LaMgPt (space group Pnma, no. 62) by r2SCAN -> ρλ product along the least favorable axis 30.7 ×10⁻¹⁶ Ω m²
CaFe4B4 (space group P42/n, no. 86) by r2SCAN -> ρλ product along the least favorable axis 177 ×10⁻¹⁶ Ω m²
Zr2Ni3Ge (space group P63/mmc, no. 194) by r2SCAN -> ρλ product along the least favorable axis 26.4 ×10⁻¹⁶ Ω m²
Ba2RhZn3 (space group Fmmm) by r2SCAN -> ρλ product along the least favorable axis 27.7 ×10⁻¹⁶ Ω m²
La2Pt3AlSi4 (space group P-4m2, no. 115) by r2SCAN -> ρλ product along the least favorable axis 50.9 ×10⁻¹⁶ Ω m²
Sr2NiZnGa2 (space group Ibam, no. 72) by r2SCAN -> ρλ product along the least favorable axis 41.7 ×10⁻¹⁶ Ω m²
Y3Ag2Ge4 (space group C2/m, no. 12) by r2SCAN -> ρλ product along the least favorable axis 42.2 ×10⁻¹⁶ Ω m²
TiNi9Sb2 (space group P4/mmm) by r2SCAN -> ρλ product along the least favorable axis 33.7 ×10⁻¹⁶ Ω m²
MgPd8Au2 (space group C2/m, no. 12) by r2SCAN -> ρλ product along the least favorable axis 14.3 ×10⁻¹⁶ Ω m², current spin polarisation P 19 %
YSc3 (space group Cmcm) by r2SCAN -> ρλ product along the least favorable axis 32.6 ×10⁻¹⁶ Ω m², current spin polarisation P -3 %
TaVMo2 (space group Pmma, no. 51) by r2SCAN -> ρλ product along the least favorable axis 9.56 ×10⁻¹⁶ Ω m²
Ba2MgRh4Sn3 (space group P-4m2, no. 115) by r2SCAN -> ρλ product along the least favorable axis 26.8 ×10⁻¹⁶ Ω m²